- AgAlCoPt (F-43m, No. 216), (110) slab, 8.6 Å film: DFT-PBEsol (remark: doubtful) DOS near EF (about ±0.2 eV) 0.946 states/eV per atom, maximum site-projected spin moment 1.537 Bohr magnetons
- C2NbTi (P4/mmm, No. 123): DFT-PBEsol DOS near EF (about ±0.2 eV) 0.317 states/eV per atom, mean magnitude of the group velocity on the Fermi surface 6.282 10⁵ m/s
- GeMoSi (I4mm, No. 107), (110) slab, 6.9 Å film: DFT-PBEsol DOS near EF (about ±0.2 eV) 0.732 states/eV per atom
- HfSTe (P3m1): DFT-PBE DOS near EF (about ±0.2 eV) 0.212 states/eV per atom, mean magnitude of the group velocity on the Fermi surface 3.816 10⁵ m/s
- CoFe2MnNi2 (P2/m, No. 10): DFT-PBE DOS near EF (about ±0.2 eV) 0.698 states/eV per atom, spin polarization around the Fermi energy -43.98 %, maximum site-projected spin moment 3.204 Bohr magnetons
- L12 Pt3Ni (Pm-3m), (111) surface, 6.7 Å film: DFT-PBE (remark: not the ground state) DOS near EF (about ±0.2 eV) 1.835 states/eV per atom, spin polarization around the Fermi energy -50.23 %, maximum site-projected spin moment 0.945 Bohr magnetons
- Mo2TaW (Cmm2, No. 35), (010) slab, 6.8 Å film: DFT-PBE DOS near EF (about ±0.2 eV) 0.961 states/eV per atom
- Mo2OP2 (R-3m, No. 166), (0001) slab, 6.2 Å film: DFT-r2SCAN DOS near EF (about ±0.2 eV) 0.896 states/eV per atom
- Fe6Mn (C2/m, No. 12), (100) slab, 13.3 Å film: DFT-PBEsol DOS near EF (about ±0.2 eV) 1.063 states/eV per atom, spin polarization around the Fermi energy 23.99 %, maximum site-projected spin moment 2.917 Bohr magnetons
- NbW (Cmmm, No. 65), (010) slab, 6.7 Å film: WC DOS near EF (about ±0.2 eV) 0.972 states/eV per atom
- MoTaTiW (Cmm2, No. 35), (010) slab, 6.8 Å film: DFT (LDA) DOS near EF (about ±0.2 eV) 1.219 states/eV per atom
- InTi (P4/mmm, No. 123), (110) slab, 4.2 Å film: DFT-PBE DOS near EF (about ±0.2 eV) 2.175 states/eV per atom
- Pt3Ge (C2/m): DFT (LDA) (remark: doubtful) DOS near EF (about ±0.2 eV) 0.232 states/eV per atom
- hcp Sc (P63/mmc), (10-10) surface, 11.5 Å film: DFT (LDA) DOS near EF (about ±0.2 eV) 2.022 states/eV per atom
- CoGaHf (P-62m, No. 189), (10-10) slab, 6.0 Å film: DFT (LDA) DOS near EF (about ±0.2 eV) 1.006 states/eV per atom
- Al2Ni3Ti (P-3m1, No. 164): DFT-PBE DOS near EF (about ±0.2 eV) 0.387 states/eV per atom
- GaSiTi2, film with its surfaces parallel to the (010) planes, about 10 Å thick (on the ordered crystal's own axes), with Cd for the outermost Ga: MS2 DOS near EF (about ±0.2 eV) 0.681 states/eV per atom, spin polarization around the Fermi energy -16.23 %, maximum site-projected spin moment 0.923 Bohr magnetons
- Fe3Ni2 (C2/m, No. 12), (001) slab, 16.5 Å film: r2SCAN+rVV10 DOS near EF (about ±0.2 eV) 0.801 states/eV per atom, spin polarization around the Fermi energy -66.71 %, maximum site-projected spin moment 2.969 Bohr magnetons
- TaW (Cmmm), (010) surface, 11.6 Å film: DFT-PBE DOS near EF (about ±0.2 eV) 0.808 states/eV per atom
- CNTi2 (R-3m, No. 166), (11-20) slab, 9.1 Å film: vdW-DF DOS near EF (about ±0.2 eV) 0.463 states/eV per atom
- PdSn, film with its surfaces parallel to the (010) planes, about 8 Å thick, with Ag for the outermost Pd: DFT (LDA) DOS near EF (about ±0.2 eV) 0.436 states/eV per atom
- GeSiTi, film with its surfaces parallel to the (010) planes, about 9 Å thick (on the ordered crystal's own axes), with Pd for the outermost Ge: DFT-PBE DOS near EF (about ±0.2 eV) 0.697 states/eV per atom
- Ni3Sn4 (C2/m, No. 12), (001) slab, 15.3 Å film: DFT-r2SCAN DOS near EF (about ±0.2 eV) 0.551 states/eV per atom
- NiSi2Ti (Pmmn, No. 59), (001) slab, 14.5 Å film: RPBE DOS near EF (about ±0.2 eV) 0.619 states/eV per atom
- tin antimonide, film with its surfaces parallel to the (100) planes, about 9 Å thick, with Ge for the outermost Sn: DFT (LDA) DOS near EF (about ±0.2 eV) 0.525 states/eV per atom
- Mo2NbTi (Imm2, No. 44): DFT (LDA) DOS near EF (about ±0.2 eV) 0.838 states/eV per atom
- Co (Fm-3m), (110) surface, 5.0 Å film: DFT-PBEsol DOS near EF (about ±0.2 eV) 1.232 states/eV per atom, spin polarization around the Fermi energy -71.58 %, maximum site-projected spin moment 1.882 Bohr magnetons
- nickel monoaluminide (R-3m, No. 166), (10-10) slab, 7.0 Å film: DFT-PBEsol DOS near EF (about ±0.2 eV) 0.529 states/eV per atom
- tungsten hemiboride (I4/mcm, No. 140), (101) slab, 7.3 Å film: DFT-PBE DOS near EF (about ±0.2 eV) 0.583 states/eV per atom
- Ag2In5, (001) film, about 7 Å thick ({210} on the underlying cubic axes), with Au for the outermost In: RPBE (remark: doubtful) DOS near EF (about ±0.2 eV) 0.354 states/eV per atom
- CNNb4 (P21/m, No. 11), (010) slab, 4.7 Å film: r2SCAN+rVV10 DOS near EF (about ±0.2 eV) 0.655 states/eV per atom
- B2 W0.5Mo0.5 (Pm-3m, No. 221): DFT-PBEsol DOS near EF (about ±0.2 eV) 0.519 states/eV per atom, mean magnitude of the group velocity on the Fermi surface 6.421 10⁵ m/s